Calculated properties

| Crystal | Symmetry | Functional | ∂P_a/∂T at constant strain at 300 K [MPa/K] | b-axis thermal pressure coefficient at 300 K [MPa/K] | Temperature derivative of thermal pressure in the c direction at 300 K [MPa/K] |
|---|---|---|---|---|---|
| Al2SbAs | I-42d | r²SCAN+rVV10 | 0.90 | 0.90 | 0.87 |
| β-Ta | P-42_1m | r²SCAN | 3.0 | 3.0 | 3.8 |
| Nb6Mg3O11 | P-3m1 | r²SCAN | 2.9 | 2.9 | 3.2 |
| Ga3Ta5 | I4/mcm | r²SCAN | 4.1 | 4.1 | 4.5 |
| tetragonal Mo5Si3 | I4/mcm | r²SCAN | 4.7 | 4.7 | 5.4 |
| chalcopyrite CuBSe2 | - | r²SCAN | 3.0 | 3.0 | 2.1 |
| molybdenite (MoS2) | P6_3/mmc | r²SCAN+rVV10 | 1.9 | 1.9 | 0.47 |
| ZnBaAsF | P4/nmm | r²SCAN | 2.9 | 2.9 | 2.4 |